DFT results

r2SCAN meta-GGA gives lutetium pyrosilicate (C2/m, monoclinic) a theoretical density of 6.24 g/cc, a ΔE vs. competing phases of -20 meV per atom and an E_coh per atom of 6.93 eV per atom. In experiments on it, the density is 6.23 g/cm³ (thortveitite type, monoclinic). r2SCAN meta-GGA gives zinc metavanadate (Cmce, orthorhombic) a theoretical density of 4.17 g/cc, a ΔE vs. competing phases of 10 meV per atom and an E_coh per atom of 5.42 eV per atom. When ZnV2O6 (C2) is measured, the density is 4.38 g/cm³ (single crystal, X-ray density). r2SCAN, against HSE06's band edges gives H at an interstitial site (H_i) in magnesium gallate (P2/c, monoclinic) a position of the defect's donor level below E_CBM of 0.51 eV, an ionisation energy of the defect's deepest level with respect to the closer band edge of 0.51 eV, an acceptor charge transition level referenced to the VBM of 4.14 eV and a formation energy of H_i⁺ at the VBM relative to H2 gas of -1.64 eV. r2SCAN meta-GGA predicts that the (0 0 1) face of SnIr2Te2S (P2_1/c, monoclinic) (remark: on (001), C next to Ir, H to Ir and Sn) has a r2SCAN final-state (FS) energy of CH4 split into neighbouring adsorbates of 0.02 eV. r2SCAN meta-GGA predicts that TiIrP (F-43m) has a volume of 16 Å3/atom. r2SCAN meta-GGA predicts that the (1 1 0) face of GaAl2P3 (Cmc2_1, orthorhombic) has an ionization energy of 5.9 eV. r2SCAN meta-GGA gives Li2CuPS4 (I-4) a shear modulus of elasticity of 22 GPa and an elastic modulus (E) of 56 GPa. r2SCAN meta-GGA gives SnV(BO3)2 (R-3) a weighted surface energy γ̄ (Wulff shape) of 0.47 J/m^2, a percentage of total facet area from the dominant form in the equilibrium morphology of 57 %, an ECS flatness of 2.44, an elongation of the equilibrium crystal shape of 1 and an energy of formation for a particle 5 nanometres in size of -2.288 eV per atom. HSE06 hybrid DFT predicts that Rb12Sc3In11O26 (R3) has a calculated band gap including spin-orbit coupling of 2.77 eV. r2SCAN meta-GGA predicts that GdSc15O24 (Pm) (remark: the magnetic order is undecided) has a net magnetization of 0.2 Bohr magnetons per atom. PBEsol, at the ground state's structure predicts that Cs2NaGdHF5 (Amm2, orthorhombic) (site: Gd1) has a Ce(III) 5d level depth below E_C (est.) of 1.48 eV. r2SCAN+rVV10 gives Sr2HfSe4 (Pbam, orthorhombic) a volume of 28 Å3/atom.